r²SCAN gives SrIrRhO6 (P-31c) a volume per atom of 13.9 Å³ per atom. LDA gives MnPt9Au2 (#123) (+1.5% biaxial strain parallel to (100)) a net magnetization of 0.37 Bohr magnetons per atom.